First-principles data

Na3PSe3S (R3c, No. 161)
functional: r2SCAN with spin–orbit coupling
spin splitting ΔEVB: 0.00 meV
α (VB spin splitting): 0.11 eV Å
SOC-induced conduction-band spin splitting: 0.00 meV

LaSc2Ag (P4mm)
functional: r2SCAN meta-GGA
theoretical band gap: 0.0 eV

Cs2HgU2Te6 (C2/m, No. 12)
functional: r2SCAN+rVV10
ΔHf: -0.9 eV/atom

CaCoTeO6 (C2, No. 5)
functional: r2SCAN+U
pressure coefficient of the band gap dE_g/dP: -12.4 meV/GPa
theoretical volumetric deformation potential of the energy gap: 1.34 eV
theoretical slope of the minimum direct gap vs. ln(V/V0): 1.18 eV
logarithmic derivative of the magnetic moment with respect to volume: 0.64
inverse volume compressibility: 108 GPa

MgGa2SnN4 (I-42m, No. 121)
functional: GW (G₀W₀@r2SCAN)
theoretical Eg^dir: 2.62 eV
Z factor at the valence band edge: 0.77
CBM quasiparticle weight Z: 0.81
theoretical fundamental gap including spin–orbit effects: 2.62 eV
theoretical spin-orbit-corrected direct band-gap energy: 2.62 eV

CsSrBiBr6 (P312, No. 149)
functional: r2SCAN+rVV10 shifted to the HSE06 gap
direct-transition absorption onset at α = 1 × 10⁴ cm⁻¹: 4.37 eV
theoretical absorption edge offset above Eg: 0.02 eV
direct-transition absorption onset at α = 10 × 10⁴ cm⁻¹: 4.54 eV
α_dir(589 nm): 0.00 per μm
ideal solar cell efficiency η (thickness L = 0.5 μm, direct absorption): 0.0 %

Fe3CuSb12 (R-3, No. 148)
functional: r2SCAN meta-GGA
C15: -1.5 GPa

C16H10CoN12 (C2/m, No. 12)
functional: HSE06 hybrid DFT
theoretical band gap: 3.9 eV